| compound | case | theory | remark | qB(reacting O, TS) from Bader charge analysis [e] | qB(reacting Co, TS) from Bader charge analysis [e] | qB(reacting C, TS) from Bader charge analysis [e] |
|---|---|---|---|---|---|---|
| amorphous SiO2 with a methylated surface, used as a model of SiOCH, having 2.8 Si-CH3 and 1.4 OH per square nanometer | reaction CoCp(CO)2 → Co(C5H5)(CO)* + CO (CoCp(CO)2 = dicarbonyl(cyclopentadienyl)cobalt) at a full inhibitor layer of acetic acid (bound by AcOH + OH* → C2H3O2* + H2O; 0.7 per nm²), supercell area of 1.45 nm² | r²SCAN+rVV10 | one patch of a glass that a learned potential made; the slab may have a lower form | -1.66 | 0.77 | 1.08 |